Computed values

## rutile TiO2 in P42/mnm, Ga substituting for Ti, under +1.2% of biaxial strain in the (001) plane, 1 in 8
LDA results
substitutional energy: 5.77 eV

## In$_2$Ga$_5$P$_5$As$_2$ in #8, Ge substituting for As (Ge$_\text{As}$) (site 2 of 2), 1 in every 6 substituted
GGA-PBE results
substitutional energy: 1.20 eV

## NbMoSe$_4$ in #187, Bi substituting for Mo (Bi$_\text{Mo}$), 1 in every 4 substituted
rSCAN results
remark: doubtful: it includes the strain energy of another functional's geometry
substitutional energy: 4.26 eV

## antifluorite Mg$_2$Si, Ag substituting for Mg (Ag$_\text{Mg}$), 1 in every 32 substituted
PBE+D3(BJ) results
remark: doubtful: it includes the strain energy of another functional's geometry
substitutional energy: 0.68 eV

## TaWS$_4$ in #187, Bi substituting for Ta (Bi$_\text{Ta}$), 1 in every 4 substituted
r²SCAN results
remark: doubtful: it includes the strain energy of another functional's geometry
substitutional energy: 5.57 eV

## TaTi$_3$Si$_4$ in #47, W substituting for Ti (W$_\text{Ti}$) (site 2 of 3), 1 in every 12 substituted
GGA-PBEsol results
substitutional energy: 1.09 eV

## ordered Cd$_{0.5}$Hg$_{0.5}$Se$_{0.5}$Te$_{0.5}$ in #160, Bi substituting for Se (Bi$_\text{Se}$), 1 in every 7 substituted
r²SCAN results
substitutional energy: 2.12 eV

## HfSiC$_2$ in #160, Y substituting for Hf (Y$_\text{Hf}$), (0001) biaxial strain ε$_∥$ = +2.25% (ordered-cell indexing), 1 of 7 sublattice sites
PET-OMat-S (machine-learned potential) results
substitutional energy: 1.59 eV

## ordered Li$_{0.8}$Na$_{0.2}$F in #139, Cd substituting for Li (Cd$_\text{Li}$) (site 1 of 2), 1 in every 20 substituted
MACE-MPA-0+D3(BJ) (machine-learned potential) results
substitutional energy: 3.32 eV

## ordered In$_{0.5}$Ga$_{0.5}$P$_{0.5}$As$_{0.5}$ in #25, Pb substituting for In (Pb$_\text{In}$), biaxial ε$_∥$ = -1% on (001) ≡ {001}_tet, doping level 1/8
GGA-PBE results
remark: doubtful
substitutional energy: 1.42 eV

## Mo4AlS8 in I-4m2, Sb substituting for S (3-fold site), 1 in 16
PET-OMat-S (machine-learned potential) results
substitutional energy: 2.51 eV

## Ba$_2$F$_2$BrCl in #99, O substituting for Cl (O$_\text{Cl}$), 1 in every 4 substituted
GGA-PBEsol results
substitutional energy: 2.91 eV

## NbMo$_3$C$_2$N$_2$ in #156, S substituting for N (S$_\text{N}$) (next to 3 Mo and 3 Nb), biaxial ε$_∥$ = +1.2% on (0001), doping level 1/8
GGA-PBE results
substitutional energy: 1.45 eV

## As$_2$Te$_3$, Si substituting for As (Si$_\text{As}$) (6-fold site) in a sheet, 1 in every 12 substituted
PET-OMat-S+D3(BJ) (machine-learned potential) results
substitutional energy: 0.08 eV

## WN in #194, Nb substituting for W (Nb$_\text{W}$) (site 2 of 2), 1 in every 16 substituted
optB88-vdW results
remark: doubtful: it includes the strain energy of another functional's geometry
substitutional energy: -1.87 eV

## AlIn$_3$NSb$_3$ in #160, C substituting for N (C$_\text{N}$), (0001) biaxial strain ε$_∥$ = +1.2% (ordered-cell indexing), 1 of 4 sublattice sites
MACE-MPA-0 (machine-learned potential) results
substitutional energy: 1.66 eV

## ordered SnS$_{1.25}$Se$_{0.75}$ in #6, I substituting for Se (I$_\text{Se}$) (site 3 of 3), 1 in every 6 substituted
SCAN results
remark: doubtful: it includes the strain energy of another functional's geometry
substitutional energy: 0.27 eV

## Ge$_2$SbGaTe$_5$ in #156, Si substituting for Sb (Si$_\text{Sb}$), 1 in every 4 substituted
LDA results
remark: doubtful: it includes the strain energy of another functional's geometry
substitutional energy: 0.42 eV

## ordered Si$_{1.5}$Ge$_{0.5}$C in #119, As substituting for Ge (As$_\text{Ge}$), 1 in every 5 substituted
r2SCAN+rVV10 results
remark: doubtful: it includes the strain energy of another functional's geometry
substitutional energy: -0.17 eV

## NbWMo$_2$Se$_8$ in #187, S substituting for Se (S$_\text{Se}$) (site 4 of 4), 1 in every 24 substituted
r2SCAN+D3(BJ) results
substitutional energy: -0.48 eV

## B1 PbS, Se substituting for S (Se$_\text{S}$), 1 in every 16 substituted
PET-OMat-S (machine-learned potential) results
substitutional energy: 0.03 eV

## Y2Ti2GeSi in P4mm, Al substituting for Ge, 1 in 4
PET-OMat-S (machine-learned potential) results
substitutional energy: 1.50 eV

## Ti$_2$CGe MAX phase in #194, Mo substituting for Ti (Mo$_\text{Ti}$), 1 in every 16 substituted
GGA-PBE results
substitutional energy: 1.16 eV

## ordered In$_{0.25}$Ga$_{0.75}$Se$_{0.75}$S$_{0.25}$ in #156, Al substituting for In (Al$_\text{In}$), 1 in every 4 substituted
LDA results
remark: doubtful: it includes the strain energy of another functional's geometry
substitutional energy: -0.73 eV

## ordered W$_{0.25}$Mo$_{0.75}$S$_{1.25}$Se$_{0.75}$ in #8, Cr substituting for Mo (Cr$_\text{Mo}$) (site 1 of 3), 1 in every 6 substituted
r2SCAN+rVV10 results
remark: doubtful
substitutional energy: 1.12 eV

## Ba$_2$SnTiO$_6$ in #225, Nb substituting for Ti (Nb$_\text{Ti}$), 1 in every 4 substituted
r²SCAN results
substitutional energy: 2.15 eV

## Cd$_4$Zn$_2$SSe$_5$ in #156, Mg substituting for Zn (Mg$_\text{Zn}$) (site 2 of 2), 1 in every 6 substituted
r²SCAN results
substitutional energy: -1.38 eV

## HfSnS4 in P2/m, Nb substituting for Hf, under +1.5% of biaxial strain in the (100) plane ({0001} on the underlying hexagonal axes), 1 in 4
optB88-vdW results
substitutional energy: 1.64 eV

## SnGeO4 in P2/c, N substituting for O (next to 1 Ge and 2 Sn), 1 in 16
MACE-MPA-0+D3(BJ) (machine-learned potential) results
substitutional energy: 4.39 eV

## AuBeSb in #36, Mg substituting for Au (Mg$_\text{Au}$), 1 in every 8 substituted
GGA-PBEsol results
substitutional energy: 0.03 eV

## fluorite-type LuH$_2$ in #225, Ti substituting for Lu (Ti$_\text{Lu}$), 1 in every 8 substituted
LDA results
remark: doubtful: it includes the strain energy of another functional's geometry
substitutional energy: 0.99 eV

## Fe7Co in Im-3m, Ga substituting for Co, 1 in 4
MACE-MPA-0 (machine-learned potential) results
substitutional energy: -0.36 eV